DFT results

With rev-vdW-DF2, we obtain for SiHI2 adsorbed on Si-terminated Mo5Si3(110) a minimum adsorbate–surface Si–Mo distance of 2.44 angstrom, a minimum adsorbate–surface H–Mo distance of 1.83 angstrom, an intramolecular I–Si bond length of the adsorbed species of 2.50 angstrom and an intramolecular Si–H bond length of the adsorbed species of 1.64 angstrom.